Task: estimate the result of a mean-field microkinetic model on RPBE//rev-vdW-DF2 (worse than guessing on published processes) for thermally driven ALD of Ni₂Al₃ on (101̄1)-oriented, Al-terminated Ni₂Al₃ with the pulse sequence [Ni(acac)2] → Al(CH₃)₃ (doses: 10 Pa for 2 s then 100 Pa for 10 s, with 5 s purges, acac: acetylacetonate) (remark: this model missed its lab check; the precursor already loosens a ligand as it lands; the model has no sink for the precursor's carbon, so any that stays limits growth; no growth of Ni2Al3, with solid C favoured; that may be false, as this functional puts deposition too far uphill; the co-reactant alone keeps depositing its own metal).
Answer: net GPC (Al, 300 °C) 0.00 atoms/nm² and net GPC (Ni, 300 °C) 0.00 atoms/nm²